Relaxed structures from a DFT study of interstitial Be at the Ga core of the 30° Shockley partial in GaAs (F-43m)

They can include metastable forms and reference structures, such as a clean host or a free molecule. Learned potentials proposed many of the starting structures, and made any amorphous part.

The defect in the dipole's cell (As288BeGa288, charge +2), relaxed in r2SCAN:
577
Lattice="21.4436 -19.6645 0.9696 20.3312 19.6645 -0.8532 0 0 16.0337" pbc="T T T"
As 12.491 9.398 -0.361
Ga 28.719 10.231 -0.283
As 17.195 6.134 -0.185
Ga 19.514 6.943 -0.151
Ga 26.451 6.944 -0.197
As 19.486 9.397 -0.167
As 26.424 9.393 -0.206
Ga 14.823 10.209 -0.239
Ga 21.802 10.209 -0.159
As 14.848 12.676 -0.223
Ga 24.112 13.48 -0.151
As 21.914 2.854 -0.067
Ga 17.262 3.683 -0.116
Ga 24.214 3.676 -0.088
As 24.149 6.126 -0.148
As 21.802 12.664 -0.127
Ga 17.182 13.48 -0.14
As 17.245 15.943 -0.055
As 24.134 15.934 -0.078
Ga 19.58 16.779 -0.026
As 12.971 -0.455 0.145
Ga 15.217 0.414 0.056
Ga 22.034 0.403 0.051
Ga 12.988 -2.914 0.29
Ga 26.856 -2.87 0.254
As 29.265 -6.978 0.407
As 31.583 -3.696 0.412
Ga 10.728 -6.299 0.473
Ga 31.588 -6.157 0.5
As 10.757 -3.892 0.478
As 8.39 -7.002 0.598
Ga 6.098 -2.898 0.72
Ga 33.904 -2.868 0.716
As 33.65 -0.416 0.709
As 6.137 -0.426 0.859
Ga 3.9 0.445 0.966
As 41.218 -0.419 1.102
Ga 38.95 0.455 1.144
As 4.221 2.886 1.205
Ga 6.585 3.684 1.269
As 6.637 6.141 1.372
Ga 34.466 3.761 1.485
As 34.531 6.199 1.546
Ga 8.983 6.92 1.56
Ga 11.328 10.233 1.62
As 11.429 2.808 1.685
As 32.187 2.981 1.698
As 13.69 6.127 1.722
Ga 29.902 7.005 1.677
As 29.89 9.442 1.696
As 9.581 -0.619 1.767
Ga 13.746 3.671 1.8
As 27.62 6.139 1.797
Ga 16.016 6.944 1.804
As 15.998 9.403 1.777
As 22.958 9.393 1.842
Ga 18.324 10.211 1.834
Ga 25.267 10.206 1.806
As 25.26 12.657 1.834
As 18.435 2.859 1.912
As 25.379 2.857 1.921
Ga 20.745 3.674 1.924
Ga 27.668 3.687 1.87
As 20.679 6.126 1.862
Ga 22.988 6.941 1.856
As 18.336 12.67 1.866
Ga 20.657 13.486 1.887
As 30.039 -0.419 2.017
Ga 25.518 0.406 2.03
As 20.706 15.944 1.968
Ga 23.025 16.776 1.955
As 16.283 -0.413 2.116
As 23.222 -0.419 2.057
Ga 11.768 0.395 2.079
Ga 18.581 0.411 2.073
As 18.738 -16.758 2.209
Ga 21.06 -15.941 2.176
As 21.044 -3.682 2.195
Ga 16.412 -2.864 2.22
Ga 23.354 -2.87 2.199
As 21.112 -13.489 2.254
Ga 23.434 -12.679 2.264
Ga 16.504 -12.65 2.312
As 16.502 -10.206 2.338
As 23.449 -10.224 2.293
Ga 18.815 -9.395 2.293
Ga 25.774 -9.419 2.337
As 25.761 -6.962 2.313
As 18.79 -6.945 2.277
Ga 21.102 -6.134 2.261
As 14.118 -3.699 2.309
As 28.04 -3.693 2.299
Ga 30.354 -2.843 2.335
Ga 14.156 -6.151 2.354
Ga 28.084 -6.152 2.385
Ga 9.555 -3.006 2.409
As 30.447 -10.269 2.487
Ga 11.874 -9.43 2.47
As 11.861 -6.991 2.498
As 32.784 -6.953 2.537
Ga 32.171 0.647 2.453
Ga 7.231 -6.196 2.615
Ga 35.111 -6.125 2.716
As 7.248 -3.753 2.67
Ga 7.491 0.415 2.747
As 35.142 -3.634 2.751
Ga 37.507 -2.902 2.91
As 2.83 -0.424 2.975
Ga 0.555 0.432 3.031
As 37.758 -0.429 3.102
As 7.797 2.826 3.262
As 35.626 3.012 3.505
Ga 10.173 3.582 3.612
As 10.165 6.067 3.597
Ga 33.373 7.008 3.567
As 12.494 9.398 3.649
Ga 35.685 0.616 3.655
Ga 31.071 3.866 3.699
As 31.047 6.274 3.684
Ga 12.494 6.922 3.701
Ga 28.732 10.233 3.719
As 14.931 2.853 3.848
As 17.191 6.127 3.824
Ga 26.458 6.956 3.806
As 19.488 9.396 3.84
As 26.43 9.405 3.799
Ga 14.819 10.23 3.758
Ga 21.805 10.212 3.85
As 14.831 12.704 3.769
As 21.917 2.856 3.939
As 28.838 2.864 3.857
Ga 17.256 3.672 3.897
Ga 24.214 3.677 3.918
As 24.157 6.129 3.858
Ga 19.511 6.94 3.859
As 21.813 12.67 3.88
Ga 17.169 13.492 3.865
Ga 24.128 13.489 3.856
As 24.177 15.948 3.928
As 17.215 15.955 3.948
Ga 28.891 0.385 4.019
Ga 19.552 16.774 3.979
As 19.77 -0.415 4.069
As 26.618 -0.425 4.081
Ga 15.064 0.41 4.091
Ga 22.062 0.407 4.052
As 22.189 -16.774 4.174
Ga 17.631 -15.901 4.24
Ga 24.522 -15.947 4.186
As 17.58 -3.685 4.221
As 24.526 -3.693 4.228
Ga 19.881 -2.865 4.19
As 12.738 -0.434 4.201
As 17.653 -13.459 4.305
As 24.587 -13.494 4.271
Ga 19.97 -12.657 4.268
Ga 26.92 -12.687 4.335
As 19.971 -10.208 4.296
Ga 22.288 -9.401 4.294
As 15.329 -6.954 4.343
As 22.266 -6.949 4.276
Ga 17.633 -6.134 4.283
Ga 24.585 -6.145 4.301
Ga 12.942 -2.881 4.302
Ga 26.839 -2.871 4.265
As 13.05 -10.227 4.441
As 26.95 -10.226 4.355
Ga 15.35 -9.398 4.354
As 29.294 -6.941 4.413
As 31.649 -3.592 4.403
Ga 29.284 -9.418 4.463
Ga 10.669 -6.134 4.489
Ga 31.622 -6.084 4.502
As 10.637 -3.657 4.501
As 8.382 -6.987 4.604
Ga 6.167 -2.9 4.722
Ga 34.031 -2.876 4.806
As 6.41 -0.437 4.818
Ga 4.086 0.42 4.94
Ga 32.241 0.683 4.921
As 41.144 -0.422 5.114
Ga 38.871 0.438 5.2
As 4.25 2.875 5.204
As 34.341 -0.444 5.332
Ga 6.6 3.676 5.263
As 6.648 6.136 5.368
Ga 34.487 3.83 5.546
As 34.532 6.25 5.565
Ga 8.988 6.922 5.561
Ga 11.326 10.243 5.624
As 11.388 2.784 5.716
As 32.221 3.01 5.653
As 13.679 6.11 5.734
Ga 29.892 7.026 5.71
As 29.887 9.457 5.716
Ga 13.726 3.647 5.817
Ga 27.659 3.697 5.836
As 27.614 6.148 5.805
Ga 16.007 6.94 5.807
As 15.992 9.403 5.774
Ga 18.32 10.211 5.837
Ga 25.266 10.201 5.816
As 25.255 12.649 5.849
As 18.443 2.859 5.92
As 25.372 2.86 5.929
Ga 20.751 3.673 5.934
As 20.683 6.125 5.87
Ga 22.992 6.938 5.862
As 22.959 9.39 5.85
As 18.334 12.671 5.864
Ga 20.657 13.489 5.889
Ga 23.027 16.783 5.946
As 30.24 -0.352 5.975
As 20.706 15.947 5.963
As 16.311 -0.418 6.066
As 23.191 -0.421 6.088
Ga 18.603 0.411 6.051
Ga 25.472 0.41 6.065
As 18.725 -16.769 6.227
Ga 21.049 -15.941 6.19
As 21.041 -3.682 6.211
Ga 16.414 -2.868 6.214
Ga 23.35 -2.87 6.213
As 21.108 -13.488 6.264
Ga 23.43 -12.67 6.274
Ga 16.513 -12.636 6.33
As 23.453 -10.216 6.301
Ga 18.818 -9.389 6.307
Ga 25.78 -9.407 6.347
As 18.79 -6.941 6.292
As 25.775 -6.948 6.319
Ga 14.162 -6.152 6.349
Ga 21.101 -6.132 6.274
As 14.121 -3.703 6.288
As 28.072 -3.663 6.295
Ga 30.392 -2.793 6.324
Ga 11.629 0.384 6.274
As 16.507 -10.195 6.353
Ga 11.874 -9.43 6.444
As 11.865 -6.993 6.439
Ga 28.102 -6.128 6.388
As 30.45 -10.265 6.492
As 32.787 -6.942 6.542
Ga 7.225 -6.21 6.634
Ga 9.522 -3.006 6.627
As 7.223 -3.771 6.715
Ga 35.125 -6.159 6.754
As 35.175 -3.692 6.837
Ga 37.525 -2.88 6.942
As 2.855 -0.414 6.912
Ga 7.35 0.435 6.947
Ga 0.566 0.43 6.993
As 37.721 -0.416 7.198
As 9.516 -0.613 7.256
As 7.759 2.852 7.29
Ga 35.453 0.475 7.35
As 35.612 2.926 7.493
Ga 10.15 3.599 7.633
As 10.155 6.078 7.607
Ga 33.364 7.035 7.586
Ga 31.06 3.776 7.67
As 31.064 6.216 7.681
Ga 12.489 6.925 7.708
As 12.494 9.399 7.653
Ga 28.719 10.233 7.734
As 28.808 2.898 7.85
As 17.195 6.136 7.827
Ga 26.453 6.944 7.819
As 19.486 9.399 7.846
As 26.425 9.393 7.812
Ga 14.827 10.208 7.772
As 14.853 12.672 7.789
Ga 28.977 0.456 7.92
As 14.951 2.852 7.854
Ga 17.262 3.684 7.899
Ga 24.219 3.676 7.93
As 24.151 6.126 7.872
Ga 19.514 6.944 7.864
Ga 21.802 10.21 7.857
As 21.8 12.665 7.888
Ga 17.184 13.484 7.874
Ga 24.111 13.48 7.864
As 24.131 15.934 7.937
As 26.697 -0.411 8.049
As 21.918 2.855 7.955
As 17.248 15.945 7.956
Ga 19.581 16.779 7.99
As 19.739 -0.41 8.094
Ga 15.218 0.414 8.074
Ga 22.043 0.405 8.083
As 22.194 -16.778 8.175
Ga 24.527 -15.952 8.184
As 17.566 -3.677 8.233
As 24.543 -3.683 8.233
Ga 19.871 -2.86 8.202
As 12.972 -0.455 8.162
Ga 17.593 -15.931 8.253
As 17.646 -13.481 8.316
As 24.589 -13.498 8.271
Ga 19.961 -12.666 8.279
Ga 26.925 -12.698 8.337
As 19.973 -10.214 8.304
Ga 22.29 -9.401 8.303
As 22.274 -6.948 8.283
Ga 17.623 -6.128 8.295
Ga 24.593 -6.138 8.306
Ga 12.988 -2.914 8.307
Ga 26.859 -2.861 8.259
As 26.951 -10.233 8.36
Ga 15.34 -9.392 8.367
As 15.315 -6.945 8.356
As 29.291 -6.945 8.42
As 31.634 -3.603 8.407
As 13.027 -10.19 8.457
Ga 29.283 -9.422 8.469
Ga 10.729 -6.299 8.49
Ga 31.618 -6.092 8.509
As 10.757 -3.891 8.495
As 8.39 -7 8.615
Ga 6.096 -2.9 8.735
Ga 33.986 -2.848 8.834
As 6.134 -0.427 8.873
Ga 3.897 0.445 8.98
As 41.213 -0.421 9.121
Ga 38.932 0.425 9.186
As 4.22 2.885 9.222
As 34.182 -0.392 9.26
Ga 6.584 3.684 9.286
As 6.637 6.141 9.388
Ga 34.498 3.782 9.525
As 34.531 6.216 9.559
Ga 8.983 6.92 9.576
Ga 11.327 10.234 9.632
As 11.428 2.807 9.701
As 32.189 3.052 9.678
As 13.69 6.125 9.736
Ga 29.902 7.016 9.696
As 29.89 9.45 9.718
As 9.579 -0.62 9.781
Ga 13.745 3.67 9.815
As 27.623 6.144 9.819
Ga 16.017 6.94 9.817
As 16.001 9.396 9.789
Ga 18.324 10.21 9.848
Ga 25.266 10.207 9.824
As 18.435 2.861 9.93
As 25.389 2.859 9.943
Ga 20.746 3.676 9.942
Ga 27.675 3.692 9.875
As 20.678 6.128 9.879
Ga 22.988 6.942 9.873
As 22.958 9.394 9.859
As 18.337 12.668 9.879
As 25.259 12.657 9.851
Ga 20.658 13.487 9.904
As 30.05 -0.428 9.971
As 20.706 15.944 9.986
Ga 23.024 16.775 9.971
As 16.283 -0.411 10.135
As 23.253 -0.414 10.089
Ga 11.765 0.395 10.095
Ga 18.581 0.414 10.093
Ga 25.56 0.41 10.064
Ga 32.17 0.679 10.14
As 18.733 -16.779 10.228
Ga 21.05 -15.947 10.196
As 21.051 -3.678 10.213
Ga 16.412 -2.862 10.238
Ga 23.363 -2.866 10.218
As 21.109 -13.494 10.271
Ga 23.432 -12.679 10.281
Ga 16.507 -12.647 10.333
As 23.451 -10.224 10.309
Ga 18.817 -9.392 10.311
As 25.767 -6.958 10.327
As 18.794 -6.942 10.294
Ga 21.106 -6.13 10.278
As 14.119 -3.696 10.327
As 28.051 -3.685 10.306
Ga 30.372 -2.853 10.34
As 16.506 -10.203 10.356
Ga 25.776 -9.416 10.353
Ga 14.157 -6.147 10.373
Ga 28.092 -6.146 10.396
Ga 9.554 -3.007 10.426
As 30.447 -10.267 10.502
Ga 11.873 -9.422 10.494
As 11.861 -6.984 10.518
As 32.79 -6.951 10.546
Ga 7.23 -6.196 10.634
As 7.247 -3.753 10.686
Ga 35.13 -6.174 10.752
As 35.193 -3.706 10.812
Ga 7.488 0.413 10.762
Ga 37.545 -2.895 10.939
As 2.831 -0.425 10.991
Ga 0.553 0.427 11.051
As 37.761 -0.435 11.17
Ga 35.49 0.407 11.211
As 7.796 2.824 11.278
As 35.613 2.876 11.481
Ga 10.171 3.58 11.627
As 10.163 6.064 11.612
Ga 33.388 7.011 11.587
Ga 31.087 3.884 11.715
As 31.058 6.288 11.703
Ga 12.493 6.917 11.715
As 12.493 9.391 11.661
Ga 28.732 10.233 11.742
As 17.189 6.127 11.841
Ga 26.458 6.956 11.826
As 26.429 9.405 11.819
Ga 14.825 10.201 11.78
As 14.846 12.664 11.797
As 14.929 2.854 11.864
As 28.859 2.892 11.881
Ga 17.254 3.673 11.913
Ga 24.217 3.679 11.935
As 24.157 6.13 11.876
Ga 19.509 6.941 11.876
As 19.486 9.396 11.857
Ga 21.803 10.213 11.867
As 21.813 12.67 11.898
Ga 17.177 13.477 11.886
Ga 24.127 13.489 11.873
As 24.177 15.948 11.945
Ga 29 0.433 12.003
As 21.92 2.857 11.957
As 17.232 15.938 11.973
Ga 19.562 16.775 12.002
As 19.776 -0.412 12.087
As 26.713 -0.414 12.123
Ga 15.06 0.411 12.107
Ga 22.07 0.408 12.07
As 22.186 -16.779 12.191
Ga 17.59 -15.948 12.249
Ga 24.518 -15.95 12.203
As 17.582 -3.683 12.238
As 24.542 -3.684 12.244
Ga 19.883 -2.863 12.207
As 12.734 -0.433 12.218
As 17.641 -13.493 12.318
As 24.585 -13.497 12.288
Ga 19.956 -12.672 12.283
As 19.968 -10.218 12.311
Ga 22.286 -9.404 12.309
As 22.27 -6.949 12.291
Ga 17.635 -6.132 12.3
Ga 24.591 -6.141 12.316
Ga 12.94 -2.88 12.319
Ga 26.861 -2.869 12.28
Ga 26.918 -12.69 12.352
As 26.948 -10.229 12.371
Ga 15.354 -9.396 12.371
As 15.33 -6.952 12.361
As 29.291 -6.949 12.427
As 31.643 -3.617 12.417
As 13.054 -10.224 12.461
Ga 29.282 -9.425 12.479
Ga 10.668 -6.132 12.509
Ga 31.622 -6.109 12.515
As 10.635 -3.655 12.52
As 8.381 -6.986 12.624
Ga 32.303 0.79 12.596
Ga 6.167 -2.9 12.739
Ga 34.021 -2.92 12.817
As 6.411 -0.438 12.835
Ga 4.087 0.418 12.955
As 41.149 -0.423 13.139
Ga 38.873 0.431 13.207
As 4.248 2.873 13.22
As 34.365 -0.463 13.295
Ga 6.598 3.672 13.279
As 6.645 6.132 13.384
Ga 34.527 3.77 13.515
As 34.541 6.205 13.571
Ga 8.986 6.916 13.576
Ga 11.325 10.228 13.637
As 11.386 2.784 13.733
As 32.236 2.995 13.677
Ga 29.899 7.015 13.736
As 29.889 9.449 13.737
Ga 13.725 3.647 13.834
As 13.677 6.109 13.751
As 27.617 6.146 13.825
Ga 16.008 6.934 13.829
As 15.994 9.394 13.801
Ga 25.265 10.202 13.834
As 18.44 2.86 13.935
As 25.375 2.859 13.946
Ga 20.749 3.675 13.948
Ga 27.66 3.695 13.868
As 20.68 6.126 13.886
Ga 22.989 6.94 13.879
As 22.957 9.391 13.867
Ga 18.321 10.206 13.858
As 18.338 12.665 13.887
As 25.254 12.65 13.866
Ga 20.659 13.487 13.909
As 20.711 15.945 13.985
Ga 23.03 16.783 13.966
As 16.307 -0.418 14.08
As 23.211 -0.42 14.099
As 30.373 -0.384 14.104
Ga 18.598 0.411 14.063
Ga 25.499 0.409 14.083
As 18.719 -16.776 14.24
Ga 21.041 -15.945 14.204
As 21.045 -3.682 14.226
Ga 16.413 -2.868 14.23
Ga 23.355 -2.87 14.228
As 21.104 -13.493 14.279
Ga 23.426 -12.673 14.29
Ga 16.511 -12.648 14.337
As 23.45 -10.218 14.317
Ga 18.817 -9.394 14.321
As 25.772 -6.951 14.335
As 18.79 -6.944 14.307
Ga 21.103 -6.133 14.29
As 14.12 -3.704 14.304
As 28.067 -3.673 14.317
Ga 11.627 0.384 14.292
As 16.506 -10.204 14.367
Ga 25.777 -9.412 14.363
Ga 14.161 -6.154 14.366
Ga 28.1 -6.143 14.405
Ga 30.403 -2.875 14.372
As 30.446 -10.274 14.508
Ga 11.875 -9.434 14.464
As 11.864 -6.996 14.457
As 32.78 -6.962 14.56
Ga 9.521 -3.004 14.645
Ga 7.224 -6.209 14.653
As 7.222 -3.77 14.733
Ga 35.124 -6.191 14.763
As 35.175 -3.731 14.834
Be 32.556 -0.182 14.828
As 2.862 -0.415 14.931
Ga 37.526 -2.905 14.958
Ga 0.576 0.427 15.006
Ga 7.35 0.435 14.965
As 37.744 -0.441 15.213
As 9.516 -0.613 15.275
As 7.759 2.852 15.307
Ga 35.499 0.458 15.358
As 35.622 2.909 15.509
As 10.155 6.077 15.625
Ga 33.373 7.006 15.593
Ga 10.15 3.599 15.651
Ga 31.064 3.736 15.732
As 31.073 6.183 15.701
Ga 12.489 6.924 15.726
As 14.95 2.852 15.871
As 28.805 2.881 15.875
Ga 28.988 0.442 16.015
As 19.732 -0.412 16.102
As 26.702 -0.42 16.071
As 22.192 -16.78 16.189
Ga 24.525 -15.955 16.2
As 17.564 -3.68 16.248
Ga 19.869 -2.863 16.215
Ga 17.597 -15.926 16.262
As 17.646 -13.479 16.329
As 24.585 -13.503 16.287
Ga 19.961 -12.667 16.294
As 19.972 -10.215 16.321
Ga 22.289 -9.403 16.32
As 22.272 -6.95 16.3
Ga 17.621 -6.132 16.309
Ga 24.591 -6.142 16.325
As 24.54 -3.687 16.25
Ga 26.92 -12.707 16.353
As 26.94 -10.246 16.377
Ga 15.338 -9.4 16.379
As 15.313 -6.951 16.371
As 13.029 -10.213 16.469
Ga 29.27 -9.446 16.487
